Calculated properties

optB88-vdW//rev-vdW-DF2 predicts that Rh(CH2CHCH2)(CO)2* → Rh(CO)2* + CH2CHCH2* on CO/Rh(111) (CO precoverage = 7.9 nm⁻²) (simulation cell of 1.01 nm² in the surface plane) (remark: the same calculation in rev-vdW-DF2 missed its lab check on clean surfaces' barriers; the barrier may be too high, as the path starts above the reactants' lowest state; the layer rearranges into a higher form than its reference, and a lower one may exist; a lower path may have been missed) has a reaction barrier measured from the adsorbed reactant of 2.04 eV and a transition-state energy relative to the gas-phase reactant of -0.16 eV.

PBEsol ΔSCF on r2SCAN geometries predicts that an O vacancy neighboring a Zn-on-Cu substitution in cuprite cuprous oxide (charge -1, atom: O with 3 Cu at 1.84 to 1.86 Å and 1 Zn at 2.01 Å, 2.0 Å from the defect) (remark: such values missed their lab check; less sure, as charge may have moved towards the hole) has a ΔBE(O 1s) vs. defect-free bulk of -0.90 eV.

DFT (r2SCAN) gives AlAs (F-43m) (in shear on (110) along [001], other stresses relaxed) a strain perpendicular to the slip plane at a shear strain of 21% of 1.1 %, a strain perpendicular to the slip plane at a shear strain of 24.5% of 2.1 %, a strain perpendicular to the slip plane at a shear strain of 28% of 3.7 %, a strain perpendicular to the slip plane at a shear strain of 28.9% of 4.8 % and a strain perpendicular to the slip plane at a shear strain of 29.8% of 5.7 %.

DFT (r2SCAN) predicts that a Zn atom (neighbours O at 1.95, 2.00, 2.14 and 2.19 Å; H at 1.65 Å; nearest metal Zn at 2.79 Å; 1.65 Å from the defect) at interstitial H (charge -1; as H on metal; nearest metals Zn at 1.7 Å, Zn at 1.8 Å, Zn at 2.4 Å, Zn at 3.0 Å and Zn at 3.3 Å) in a-InZnO (In:Zn = 1:3) (remark: not checked against measurements; a learned potential made the glass; it may ionize in a larger cell; usually not the lowest form at this charge; without the cell's charged background, about 0.2 eV higher per unit of positive charge; with the core hole its sign may differ) has a Zn 1s binding energy shift in the initial-state approximation, relative to the Zn mean in the pristine film of -0.49 eV and an initial-state ΔBE(Zn 1s) vs. the same atom without the defect of -0.31 eV.

r2SCAN-D4//ωB97X-D3(BJ) predicts that the gas-phase ligand exchange Ir(Me-amd)(CO)2 + Si2H6 → IrH(CO)2 + CH3NC(CH3)N(CH3)SiH2SiH3 (Me-amd: N,N'-dimethylacetamidinate) (remark: not checked against measurements) has a 298 K enthalpy of the transition structure for elementary step 1 of 2 on the singlet PES relative to infinitely separated reactants of 31.2 kJ mol⁻¹.

DFT (r2SCAN) predicts that an In atom (bonded to 6 O; to 5 O without the defect; 3.68 Å from the defect) at interstitial H (charge -1; as H on metal; nearest metals In at 1.9 Å, In at 1.9 Å, In at 2.5 Å, In at 3.1 Å and In at 3.4 Å) in a-InZnO (In:Zn = 2:1) (remark: such values missed their lab check, which had only other elements; a learned potential made the glass; the structure isn't a minimum in HSE06; usually not the lowest form at this charge; includes a lasting rearrangement of the glass; the sign means little, as η is near 1) has a C_Q(¹¹⁵In) of -128 MHz and an asymmetry parameter η of the electric field gradient tensor of 0.94.

r2SCAN on HSE06 geometries predicts that a Ge-on-Ga substitution neighboring a Ca-on-Ga substitution in wurtzite gallium nitride (charge +1, spin 1/2, about C1 symmetry, nucleus: Ge with 4 N at 1.83 to 1.89 Å, part of the defect, 4.92 Å from the atom with the most spin) (remark: the isotropic part lacks core polarization) has an isotropic ⁷³Ge hyperfine constant of 0.20 MHz and a ⁷³Ge anisotropic hf coupling A_aniso (A∥ = A_iso + 2A_aniso) of -0.02 MHz.

r2SCAN+rVV10 predicts that wurtzite AlN alloyed with Li and P at 8.33% and 8.33% of the cation sites, respectively (zero stress, single Al40Li4P4N48 SQS, lowest-energy unconstrained switching path found, 48 f.u. reversed) (remark: not checked against measurements) has a ferroelectric switching energy barrier of 64.4 meV per formula unit.

hybrid DFT (HSE06) gives a Si-on-Ga substitution neighboring a Li-on-Ga substitution in beta-gallium oxide (charge +1, spin 1, on the Ga site with 4 O at a mean 1.84 Å and the Ga site with 4 O at a mean 1.84 Å, about C1 symmetry, nucleus: Li with 4 O at 1.84 to 1.97 Å, part of the defect, 1.97 Å from the atom with the most spin) a ⁷Li A-tensor eigenvalue with the smallest absolute value of -0.76 MHz, a ⁷Li principal hyperfine coupling constant of intermediate magnitude of -1.88 MHz and a largest-magnitude principal value of the ⁷Li hyperfine tensor of -5.89 MHz.

PBE0-D3(BJ)/SMD//B3LYP-D4 gives the aqueous oxidation of the Si-Ge bond of SiH3-GeH3 (a cluster model of SiGe) by ClO⁻ (3 further explicit waters, etchant at 1 mol/L, an alternative to the lowest path found, multistep oxidation) (remark: this method missed its lab check; the vibrations don't confirm a saddle; only the oxidant's O transfer was searched, and its Cl transfer may be much faster; ωB97M-V's barriers for Ge and SiGe are far above those from measured etch rates) a largest free energy barrier at 25 °C measured from the reactants or any preceding minimum of 54.7 kJ mol⁻¹.

rev-vdW-DF2//r2SCAN+rVV10 gives Ta(NtBu)(NEt2)3 adsorbed on hydroxylated rutile SnO2(110), with 4.7 terminal OH and 4.7 bridging OH per nm² (coverage 0.58 per nm², reacted: TaC16H40N4 (with H from the surface, on O)) (remark: not checked against measurements; depends on the slab's thickness; other products may be lower) a reactive chemisorption energy, gas-phase reference (negative = exothermic) of -1.62 eV.

binary-encounter-Bethe (BEB) theory on G0W0 levels//ωB97X-D3(BJ) predicts that gaseous AlCl2(NH3) (name: amminedichloroaluminium) (remark: not checked against measurements) has a total electron-impact ionization cross section at 50 eV of 13.4 Å², a total electron-impact ionization cross section at 70 eV of 13.6 Å², a total electron-impact ionization cross section at 100 eV of 12.8 Å², a total electron-impact ionization cross section at 200 eV of 9.72 Å², a total electron-impact ionization cross section at 500 eV of 5.50 Å² and a total electron-impact ionization cross section at 1000 eV of 3.28 Å².

DFT (r2SCAN) gives crystalline InAlP2 (P-4m2) with 6.8×10²⁰ cm⁻³ of Ge impurities at 6.25% In-site occupancy (ordered alloy, neutral dopants in a periodic supercell, undoped r2SCAN lattice parameters, without SOC) (remark: not checked against measurements) a fraction of the conduction band edge state on germanium of 5.0 % and a spin splitting at the bottom of the conduction band (E_minority − E_majority) of 0.023 eV.

r2SCAN+rVV10//rev-vdW-DF2 gives SiHI2* on Si-terminated tetragonal MoSi2(112) with Cl* preadsorbed at 8.1 nm⁻² (simulation cell of 1.24 nm² in the surface plane) (remark: the same calculation in rev-vdW-DF2 missed its lab check on clean surfaces; the surface itself rearranges; the layer rearranges into a higher form than its reference, and a lower one may exist; an adsorbed state may be short-lived; the layer has a lower arrangement that the search missed; may include a further rebuilding of the surface) a change in adsorption energy relative to the clean surface (positive = weaker binding) of 1.85 eV.

DFT (r2SCAN) predicts that P on Si's site next to a vacancy of Si in HfSiO4 (I41/amd) (charge 0, C1 symmetry, atom: the defect's O, with 1 O and 2 Hf as neighbours) has an Einstein wavenumber ν̃_E in the stiffest direction with the remaining atoms held fixed of 853 cm⁻¹, a single-atom vibrational frequency along the axis of intermediate stiffness with all other atoms frozen of 501 cm⁻¹ and a lowest principal Einstein frequency of the atom with the rest of the lattice held fixed of 264 cm⁻¹.

LAK on r2SCAN geometries gives crystalline InAlP2 (P-4m2) with 6.8×10²⁰ cm⁻³ of Cd impurities at 6.25% In-site occupancy (ordered alloy, neutral dopants in a periodic supercell, undoped r2SCAN lattice parameters, without SOC) (remark: not checked against measurements) a M_rms·V_cell for dopant scattering of holes (q = 0.55 Å⁻¹, states 0.19 eV from Ev) of 82 eV Å³.

hybrid DFT (HSE06) gives polar Pca2₁ ZrO2 with cation-site fractions of 6.25% Ca and 12.5% Nb (no applied stress, random alloy modelled by one Zr26Nb4Ca2O64 SQS, single-domain, axis convention: 1 the longest axis, 3 parallel to P on the fluorite-referenced branch) (remark: not checked against measurements) an elastic stiffness C44 of 80 GPa, an elastic stiffness C55 of 66 GPa and an elastic stiffness C66 of 104 GPa.

PBEsol on r2SCAN geometries predicts that Pd solute in tantalum nitride (P-6m2) (chemical potentials bounded by the elemental phases or spontaneous vacancy formation, competing compounds not considered) (remark: the same calculation in r2SCAN missed its lab check; this route is in doubt) has a Ta-rich equilibrium activation enthalpy of diffusion via V_N, with its most stable site as the zero of energy of 8.61 eV and a N-rich equilibrium activation enthalpy of diffusion via V_N, with its most stable site as the zero of energy of 16.61 eV.

optB88-vdW on rev-vdW-DF2 geometries predicts that an ordered monolayer of the sulfonic acid C6H6O3S (R-SO3H → RSO3* + ½ H2, R = phenyl) on bare RuAl(110) (3.99 molecules per nm², 2 per cell) (remark: not checked against measurements; r2SCAN+rVV10's magnetism here may be an artefact) has a per-molecule reaction energy ΔEr (from the uncoated surface and gaseous reactant, ΔEr < 0 favorable) of -2.22 eV.

ωB97M-V/SMD//B3LYP-D4 with 12 explicit outer waters and a learned potential's vibrations gives the aqueous conversion of [Ce(SO4)(OH)(H2O)7]⁺ (capped square antiprismatic, singlet, ligand bound by 1 sulfuryl O) to [Ce(SO4)(OH)(H2O)5]⁺ (square antiprismatic, singlet, ligand bound by 2 sulfuryl O) (balanced by liquid water; ligand, in any protonation state: sulfate) (remark: not checked against measurements; unsure by about 10 kJ/mol) a standard Gibbs free energy change at 25 °C of 10.0 kJ mol⁻¹.

DFT (r2SCAN) gives O trapped at a vacancy of W in WN (Pm-3m) (O next to 3 W, host N displaced off the lattice sites) (remark: rough, from a coarse k-mesh) an Ω_rel of 0.4 Å³.

r2SCAN with semicore states predicts that an O atom (bonded to 3 In and 1 Ga at 1.94 to 2.35 Å) in a-InGaO (In:Ga = 2:1) (melt-quench model no. 7, without defects) (remark: such values missed their lab check; a learned potential made the glass) has a NQCC C_Q for ¹⁷O of 3.47 MHz.

DFT (r2SCAN) predicts that an O atom (bonded to 3 In; 2.20 Å from the defect) at interstitial H (charge +1; as a hydroxyl; nearest metals In at 2.6 Å, In at 2.6 Å, In at 3.0 Å, In at 3.4 Å and In at 3.4 Å) in amorphous In-Ga oxide (In:Ga = 1:1) (remark: such values missed their lab check; a learned potential made the glass; the sign means little, as η is near 1) has a NQCC C_Q for ¹⁷O of -2.96 MHz and an asymmetry parameter η of the electric field gradient tensor of 0.91.

LAK on r2SCAN geometries predicts that a Zn atom (bonded to 4 O at 1.85 to 2.08 Å) in a-GaZnO (Ga:Zn = 1:2) (melt-quench model no. 3, without defects) (remark: such values missed their lab check; a learned potential made the glass; the sign means little, as η is near 1) has a zinc-67 quadrupolar coupling C_Q of 26.8 MHz.

RPBE on rescaled rev-vdW-DF2 geometries gives C49-TiSi2(021), Si-terminated, with one Si at 5.1 Å depth replaced by Pt (lattice constants in the order a < c < b) (remark: the same calculation in rev-vdW-DF2 missed its lab check on pure metals; the real surface would probably be partly covered by its own adatoms) a substitution energy E_sub (Pt on the Si site, elemental solid reference states) of -0.32 eV.

r2SCAN+rVV10 gives Ni on As's site in α-As2Te3 (C2/m) (on the 4i site with 6 Te neighbours at a mean 2.88 Å) a distance between Ni and its nearest neighbor Te in the +1 charge state of 2.54 Å, an off-center displacement of Ni (charge state +1) of 0.13 Å, a distance between Ni and its nearest neighbor Te in the 0 charge state of 2.52 Å and an off-center displacement of Ni (charge state 0) of 0.10 Å.

HSE06-D3(BJ)//r2SCAN+rVV10 gives the reaction AsH3(g) → AsH2* + H* (dissociative adsorption) at two atoms of one trimer (bare As and bare As) on InAs (111)B (clean, 2x2 reconstruction) (1.92 nm² slab cell) (remark: not checked against measurements) an energy of adsorption before reaction, with negative values for bound states of -0.44 eV.

r2SCAN+rVV10 gives a gain peak (mostly the O-H stretch of OH bonded to two Zn) in the infrared difference spectrum (after less before, reacting groups only, field normal to the surface, 20 cm-1 line width) of the step O-H* + O-SiH2(NHtBu)* → (O)2SiH2* + tBuNH2 (earlier: SiH2(NHtBu)2 binds at O-H and loses NHtBu as tBuNH2) on amorphous InGaZnO4 surface model (OH coverage = 6.9 nm⁻²) (lateral cell size 1.2 nm²) (remark: not checked against measurements; one small patch, and a learned potential made the glass; the product may have lower forms) an IR band strength gained per cell, quoted for a single line with the same peak height of 32 km/mol.

r2SCAN+rVV10 predicts that an antiparallel-oriented AlSe-on-SnS2 heterobilayer (GaSe-type AlSe), AbC-BaaB (site letters run upward, cations lowercase and anions uppercase, layers constrained to equal in-plane lattice constants) (remark: not checked against measurements) has an energy relative to AbC AccA stacking of 4.95 meV per unit cell, a vertical distance between the nearest atomic planes of adjacent layers of 3.230 Å, an out-of-plane potential difference (top minus bottom, in vacuum) of 59.4 mV, an interlayer C-mode frequency (rigid-layer approximation) of 15.6 cm⁻¹, a rigid-layer LBM frequency of 29.9 cm⁻¹ and an interlayer charge transfer (electrons moved from the lower to the upper layer) of -1.77 ×10¹² cm⁻².

HSE06-D3(BJ)//r2SCAN+rVV10 with a CCSD(T) cluster correction gives the etch step (*N)SiF3 + HCl(g) + NH3(g) → *NH + NH3(g) + SiClF3(g) (HCl breaking the last Si-N back bond, with NH3 as the proton's relay; once the site has reacted with 2 HF) on NH2/NH-terminated β-Si3N4(0001) (6.0 NH2/nm², 6.0 NH/nm²) (periodic slab with a lateral area of 1.50 nm²) (remark: r2SCAN+rVV10 missed its lab check on barriers; a higher saddle may lie on the way) a TS energy relative to isolated reactants of -0.07 eV and an activation energy of the reverse reaction starting from the adsorbed products of 1.24 eV.

r2SCAN+rVV10 predicts that the reaction O-H* + Ti(NEtMe)4 → O-Ti(NEtMe)3* + HNEtMe (first ligand exchange) on anatase TiO2(001) with a terminal hydroxyl coverage of 4.7 OH/nm² (1.28 nm² slab cell) (remark: not checked against measurements) has an overall reaction energy, from separated reactants to separated products of -1.70 eV, a reaction energy at the most stable site found, from separated reactants to separated products of -1.79 eV, a reaction energy excluding product desorption (separated reactants to adsorbed products) of -1.88 eV and a desorption energy E_des (gaseous product) of 0.18 eV.

PBEsol on r2SCAN+rVV10 geometries predicts that a shorted capacitor of tetragonal (P4mm) BaTiO3 (001) between Pt(001) electrodes (17 cation planes thick, ending in TiO2, fcc Pt strained to fit the film, abrupt single-domain model, with Sn in place of all the outermost cations at its top interface, polarized toward the top interface, reached by spontaneous reversal from the opposite polarity) (remark: the same calculation in HSE06 missed its lab check) has an n-type SBH (polarization away from the interface) of 0.34 eV, an n-type SBH (polarization into the interface) of 1.30 eV, a p-type SBH (polarization away from the interface) of 1.50 eV and a hole barrier height for polarization directed toward the interface of 0.54 eV.